1. palladium silver arsenide Pd₈AgAs₂ in C2/m: DFT-r2SCAN optical absorption per unit volume of a small spherical particle in water between 400 and 700 nm 20 μm²/μm³, optical absorption per unit volume of a small spherical particle in water between 700 and 1350 nm 5.4 μm²/μm³
2. MnPtCuZn in F-43m: DFT-r2SCAN optical absorption per unit volume of a small spherical particle in water between 400 and 700 nm 17 μm²/μm³, optical absorption per unit volume of a small spherical particle in water between 700 and 1350 nm 4.6 μm²/μm³
3. ScPt2Sn in Pmmn: DFT-r2SCAN optical absorption per unit volume of a small spherical particle in water between 400 and 700 nm 16 μm²/μm³, optical absorption per unit volume of a small spherical particle in water between 700 and 1350 nm 5.4 μm²/μm³
4. intermetallic Cu₂PdGa in P4/mmm: DFT-r2SCAN optical absorption per unit volume of a small spherical particle in water between 400 and 700 nm 21 μm²/μm³, optical absorption per unit volume of a small spherical particle in water between 700 and 1350 nm 4.4 μm²/μm³
5. intermetallic CaPtZn₃ in Cmcm: DFT-r2SCAN optical absorption per unit volume of a small spherical particle in water between 400 and 700 nm 24 μm²/μm³, optical absorption per unit volume of a small spherical particle in water between 700 and 1350 nm 3.3 μm²/μm³
6. intermetallic TaWCr₂ in Fm3̄m: DFT-r2SCAN optical absorption per unit volume of a small spherical particle in water between 400 and 700 nm 8.4 μm²/μm³, optical absorption per unit volume of a small spherical particle in water between 700 and 1350 nm 4.8 μm²/μm³
7. barium gold phosphide BaAu₃P in Cmcm: DFT-r2SCAN optical absorption per unit volume of a small spherical particle in water between 400 and 700 nm 23 μm²/μm³, optical absorption per unit volume of a small spherical particle in water between 700 and 1350 nm 7.2 μm²/μm³
8. intermetallic CoRuRh₂ in P4/mmm: DFT-r2SCAN optical absorption per unit volume of a small spherical particle in water between 400 and 700 nm 7.2 μm²/μm³, optical absorption per unit volume of a small spherical particle in water between 700 and 1350 nm 1.8 μm²/μm³
9. tantalum nickel phosphide TaNiP₂ in Pnma: DFT-r2SCAN optical absorption per unit volume of a small spherical particle in water between 400 and 700 nm 13 μm²/μm³, optical absorption per unit volume of a small spherical particle in water between 700 and 1350 nm 4.6 μm²/μm³
10. magnesium platinum phosphide MgPt₅P in P4/mmm: DFT-r2SCAN optical absorption per unit volume of a small spherical particle in water between 400 and 700 nm 11 μm²/μm³, optical absorption per unit volume of a small spherical particle in water between 700 and 1350 nm 3.3 μm²/μm³
11. ordered BaSb₀.₅As₀.₅ in Cm: r2SCAN+rVV10 optical absorption per unit volume of a small spherical particle in water between 400 and 700 nm 8.7 μm²/μm³, optical absorption per unit volume of a small spherical particle in water between 700 and 1350 nm 3.0 μm²/μm³
12. intermetallic NbPtZn in P6₃/mmc: DFT-r2SCAN optical absorption per unit volume of a small spherical particle in water between 400 and 700 nm 10 μm²/μm³, optical absorption per unit volume of a small spherical particle in water between 700 and 1350 nm 2.8 μm²/μm³
13. intermetallic Sc₂MgPd₄Ga in R3̄m: DFT-r2SCAN optical absorption per unit volume of a small spherical particle in water between 400 and 700 nm 27 μm²/μm³, optical absorption per unit volume of a small spherical particle in water between 700 and 1350 nm 4.9 μm²/μm³
14. intermetallic TaGaAl in Cmcm: DFT-r2SCAN optical absorption per unit volume of a small spherical particle in water between 400 and 700 nm 12 μm²/μm³, optical absorption per unit volume of a small spherical particle in water between 700 and 1350 nm 5.7 μm²/μm³
15. intermetallic La₂In₃ in Fdd2: DFT-r2SCAN optical absorption per unit volume of a small spherical particle in water between 400 and 700 nm 17 μm²/μm³, optical absorption per unit volume of a small spherical particle in water between 700 and 1350 nm 4.7 μm²/μm³
16. intermetallic Sc₄Pt₃Al₁₆ in P4/mmm: DFT-r2SCAN optical absorption per unit volume of a small spherical particle in water between 400 and 700 nm 12 μm²/μm³, optical absorption per unit volume of a small spherical particle in water between 700 and 1350 nm 3.7 μm²/μm³
17. CaYCuSi3 in Fmmm: DFT-r2SCAN optical absorption per unit volume of a small spherical particle in water between 400 and 700 nm 14 μm²/μm³, optical absorption per unit volume of a small spherical particle in water between 700 and 1350 nm 5.9 μm²/μm³
18. intermetallic Ca₃AgGa₃Sn₂ in P6̄2m: DFT-r2SCAN optical absorption per unit volume of a small spherical particle in water between 400 and 700 nm 15 μm²/μm³, optical absorption per unit volume of a small spherical particle in water between 700 and 1350 nm 4.1 μm²/μm³
19. intermetallic ThTl₃ in Pm3̄m: DFT-r2SCAN optical absorption per unit volume of a small spherical particle in water between 400 and 700 nm 19 μm²/μm³, optical absorption per unit volume of a small spherical particle in water between 700 and 1350 nm 3.5 μm²/μm³
20. ordered Sr₀.₅Ca₀.₅LaS₂ in P2/m: r2SCAN+rVV10 optical absorption per unit volume of a small spherical particle in water between 400 and 700 nm 12 μm²/μm³, optical absorption per unit volume of a small spherical particle in water between 700 and 1350 nm 33 μm²/μm³
21. intermetallic Y₃Mg₃Ag₂Zn in P6̄2m: DFT-r2SCAN optical absorption per unit volume of a small spherical particle in water between 400 and 700 nm 23 μm²/μm³, optical absorption per unit volume of a small spherical particle in water between 700 and 1350 nm 5.1 μm²/μm³
22. intermetallic Ba₃Pt₈In in R3m: DFT-r2SCAN optical absorption per unit volume of a small spherical particle in water between 400 and 700 nm 14 μm²/μm³, optical absorption per unit volume of a small spherical particle in water between 700 and 1350 nm 4.3 μm²/μm³
23. intermetallic ZrIr₂Zn in P4/mmm: DFT-r2SCAN optical absorption per unit volume of a small spherical particle in water between 400 and 700 nm 11 μm²/μm³, optical absorption per unit volume of a small spherical particle in water between 700 and 1350 nm 4.7 μm²/μm³
24. yttrium gallium bromide YGaBr in P3̄m1: r2SCAN+rVV10 optical absorption per unit volume of a small spherical particle in water between 400 and 700 nm 17 μm²/μm³, optical absorption per unit volume of a small spherical particle in water between 700 and 1350 nm 2.7 μm²/μm³
25. AuNb2Se4 in P3m1: r2SCAN+rVV10 optical absorption per unit volume of a small spherical particle in water between 400 and 700 nm 8.0 μm²/μm³, optical absorption per unit volume of a small spherical particle in water between 700 and 1350 nm 3.2 μm²/μm³
26. intermetallic Ti₄MoAu₃ in P4/mmm: DFT-r2SCAN optical absorption per unit volume of a small spherical particle in water between 400 and 700 nm 16 μm²/μm³, optical absorption per unit volume of a small spherical particle in water between 700 and 1350 nm 6.0 μm²/μm³
27. intermetallic Ag₂Au₃Zn₆ in Cmmm: DFT-r2SCAN optical absorption per unit volume of a small spherical particle in water between 400 and 700 nm 13 μm²/μm³, optical absorption per unit volume of a small spherical particle in water between 700 and 1350 nm 2.9 μm²/μm³
28. intermetallic Ag₇Zn₅In in Imm2: DFT-r2SCAN optical absorption per unit volume of a small spherical particle in water between 400 and 700 nm 10 μm²/μm³, optical absorption per unit volume of a small spherical particle in water between 700 and 1350 nm 2.5 μm²/μm³
29. intermetallic Sr₃Au₂In in P4/mmm: DFT-r2SCAN optical absorption per unit volume of a small spherical particle in water between 400 and 700 nm 38 μm²/μm³, optical absorption per unit volume of a small spherical particle in water between 700 and 1350 nm 7.1 μm²/μm³
30. intermetallic YMg₂Ag₂ in I4/mmm: DFT-r2SCAN optical absorption per unit volume of a small spherical particle in water between 400 and 700 nm 30 μm²/μm³, optical absorption per unit volume of a small spherical particle in water between 700 and 1350 nm 4.2 μm²/μm³
31. ytterbium manganese silicide YbMnSi in Pnma: DFT-r2SCAN optical absorption per unit volume of a small spherical particle in water between 400 and 700 nm 16 μm²/μm³, optical absorption per unit volume of a small spherical particle in water between 700 and 1350 nm 4.9 μm²/μm³
32. potassium protactinium oxide K₈PaO₆ in R3̄: r2SCAN+rVV10 optical absorption per unit volume of a small spherical particle in water between 400 and 700 nm 6.6 μm²/μm³, optical absorption per unit volume of a small spherical particle in water between 700 and 1350 nm 1.9 μm²/μm³